Calculated properties

According to r2SCAN+D3(BJ), MgAg2Cu(1 0 0) (I4/mmm, tetragonal) (6.0 Å film) has a surface formation energy of 1.4 J/m^2.
At the MACE-MPA-0 (machine-learned potential) level, RuSbAs(0 1 0) (P21/c, monoclinic) (16.1 Å film) shows a surface formation energy of 1.0 J/m^2.
At the DFT (PBEsol) level, PbCuF4(1 0 0) (C2/m, monoclinic) (11.7 Å film) shows a surface formation energy of 0.3 J/m^2.
At the rev-vdW-DF2 level, AlSiO3(10-10) (P-31m, trigonal) (16.4 Å film) (remark: doubtful: it includes the strain energy of another functional's geometry) shows a surface formation energy of 1.6 J/m^2.
According to DFT (PBEsol), NbNi2Al3(1 1 0) (P4/mmm, tetragonal) (8.1 Å film) has a surface formation energy of 2.0 J/m^2.
At the r2SCAN+rVV10 level, Zr5Fe4Co(1 1 0) (P4/mmm, tetragonal) (4.4 Å film) (remark: doubtful: it includes the strain energy of another functional's geometry) shows a surface formation energy of 1.9 J/m^2.
According to PET-OMat-S (machine-learned potential), BaAuSn(1 0 0) (Imm2, orthorhombic) (9.9 Å film) has a surface formation energy of 0.5 J/m^2.
At the SCAN level, the (010) surface of SiGe2N4 (P21/m) (4.5 Å film) (remark: doubtful: it includes the strain energy of another functional's geometry) shows a surface formation energy of 2.6 J/m^2.
At the DFT (PBEsol) level, Pb4SnSe2Te3(0 1 0) (C2/m, monoclinic) (4.4 Å film) shows a surface formation energy of 0.3 J/m^2.
According to PET-OMat-S (machine-learned potential), MoNi2(11-20) (P6/mmm, hexagonal) (10.1 Å film) has a surface formation energy of 2.4 J/m^2.
At the r2SCAN meta-GGA level, NiAs-type ScTe(11-20) (P63/mmc, hexagonal) (18.2 Å film) shows a surface formation energy of 0.7 J/m^2.
At the optPBE-vdW level, Nb3MoRu(0 1 0) (Cmcm, orthorhombic) (16.1 Å film) (remark: doubtful: it includes the strain energy of another functional's geometry) shows a surface formation energy of 2.9 J/m^2.
At the vdW-DF-cx level, LuNiAl2(0 0 1) (Cmcm, orthorhombic) (16.9 Å film) (remark: doubtful: it includes the strain energy of another functional's geometry) shows a surface formation energy of 2.1 J/m^2.
According to DFT (PBEsol), CrCo5(0 1 0) (Amm2, orthorhombic) (6.1 Å film) (remark: doubtful) has a surface formation energy of 3.3 J/m^2.
At the r2SCAN meta-GGA level, RuIr4(10-11) (R-3m, rhombohedral) (9.3 Å film) shows a surface formation energy of 3.1 J/m^2.
At the r2SCAN meta-GGA level, Zr2Zn3(0 0 1) (Cmcm, orthorhombic) (4.2 Å film) shows a surface formation energy of 1.6 J/m^2.
At the HSE06 hybrid DFT level, LaCuGa(10-10) (P-62m, hexagonal) (12.2 Å film) (remark: doubtful: it includes the strain energy of another functional's geometry) shows a surface formation energy of 1.0 J/m^2.
According to DFT (PBEsol), BaSr2Ca4(11-20) (P3m1, trigonal) (4.0 Å film) has a surface formation energy of 0.5 J/m^2.
According to vdW-DF-cx, the (10-10) surface of MgSc2B6 (P6/mmm) (9.3 Å film) (remark: doubtful: it includes the strain energy of another functional's geometry) has a surface formation energy of 3.2 J/m^2.
At the HSE06 hybrid DFT level, EuH2(0 0 1) (Pnma, orthorhombic) (13.8 Å film) (remark: doubtful: it includes the strain energy of another functional's geometry) shows a surface formation energy of 0.7 J/m^2.
At the PET-OMat-S (machine-learned potential) level, the (11-20) surface of Mn2Fe4Ni (R-3m) (6.0 Å film) shows a surface formation energy of 2.5 J/m^2.
At the WC level, Mg2ZnSi(0 1 0) (Amm2, orthorhombic) (5.8 Å film) (remark: doubtful: it includes the strain energy of another functional's geometry) shows a surface formation energy of 1.1 J/m^2.
According to PBEsol+SOC, GdScSi(1 0 0) (I4/mmm, tetragonal) (8.3 Å film) has a surface formation energy of 1.4 J/m^2.
According to MACE-MPA-0 (machine-learned potential), KAs2(0 1 0) (C2/m, monoclinic) (10.9 Å film) has a surface formation energy of 0.3 J/m^2.